Simulation summary

The band of the antisymmetric deformation of CH3 bonded to C (2 modes per cell) at the reacting site after the step O-H* + Si(nPr)(OMe)3 → O-Si(nPr)(OMe)2* + MeOH on amorphous SiO2 with 4.1 OH per nm² (1.5 nm² cell) was studied in PBEsol (remark: such values missed their lab check in r2SCAN+rVV10; one small patch, and a learned potential made the glass; the product may have lower forms), where its mean harmonic wavenumber weighted by IR intensity equals 1424 cm^-1. The (Sn_{Hf} + O_{i}) complex in monoclinic hafnium oxide in P21/c, no. 14 (charge 0, at a 3-fold site of O, C1 symmetry, local vibrational mode: the only one, mainly a stretch of O-O) was studied in r2SCAN (remark: its lab check passed, but had no case like this), where its harmonic vibrational wavenumber equals 909 cm^-1, its harmonic frequency ω with the defect oxygen atom labeled as ¹⁸O instead of ¹⁶O equals 883 cm^-1 and its harmonic wavenumber after ¹⁶O → ¹⁸O isotope substitution at an O site 1.48 Å from the defect O atom equals 884 cm^-1. gaseous [(LiH)2]⁺ (doublet, cation of: lithium hydride dimer) was studied in ωB97X-D3(BJ), where its mode 1 harmonic frequency (6 modes sorted low to high) equals 334 cm^-1, its mode 2 harmonic frequency (6 modes sorted low to high) equals 420 cm^-1, its mode 3 harmonic frequency (6 modes sorted low to high) equals 465 cm^-1, its mode 4 harmonic frequency (6 modes sorted low to high) equals 971 cm^-1, its mode 5 harmonic frequency (6 modes sorted low to high) equals 1107 cm^-1 and its mode 6 harmonic frequency (6 modes sorted low to high) equals 1179 cm^-1. The band of the N-H stretch of hydrogen-bonded NH3 bonded to Ga (the 3rd highest in wavenumber of 3 such; 3 modes per cell) on (0001) surface of GaN with three quarters of the outermost gallium atoms bonded to NH2 and the remainder to NH3 (1.0 nm² cell) was studied in r2SCAN+rVV10 (remark: the slab has an unscreened polarization field), where its mean harmonic wavenumber weighted by IR intensity equals 3028 cm^-1 and its harmonic frequency of the deuterated isotopologue (D replacing H) equals 2184 cm^-1. The band of the O-H stretch of weakly hydrogen-bonded OH bonded to two Al (the lower in wavenumber of 2 such; one mode per cell) at the reacting site after the step O-H* + MoOCl4 → O-MoOCl3* + HCl on hydroxyl-covered (0001) face of alpha-Al2O3 with 15.3 bridged OH groups/nm² (1.4 nm² cell) was studied in rev-vdW-DF2 (remark: such values missed their lab check in r2SCAN+rVV10; the product may have lower forms), where its ω_harm equals 3440 cm^-1. The band of the symmetric Ge-H stretch of GeH3 bonded to Ge (one mode per cell) at the reacting site before the step GeH3* → GeH* + H2(g) (at two bonded surface atoms (Ge-GeH3 and Ge-H)) on otherwise hydrogen-terminated Ge(110) surface (1.4 nm² cell) was studied in PBEsol, where its ω_harm equals 2049 cm^-1. Within rev-vdW-DF2, the band of the Mo-N stretch of N bonded to Mo and Si (mixed with the twist of NH2 bonded to two Si; one mode per cell) at the reacting site after the step N-H* + MoCl5 → N-MoCl4* + HCl on (0001)-oriented β-Si3N4 with 6.0 NH2 and 6.0 NH surface species per nm² (1.5 nm² cell) (remark: such values missed their lab check in r2SCAN+rVV10; the product may have lower forms) is found to have an ω_harm of 1057 cm^-1. Within HSE06 at r2SCAN's lattice, interstitial C in zinc-blende SiGe in F-43m (an ordered alloy, charge -1, Cs symmetry, local vibrational mode: the 3rd highest of 3, mostly of atoms other than the defect's C) is found to have a harmonic vibrational frequency (64-site supercell, single k-point) of 497 cm^-1.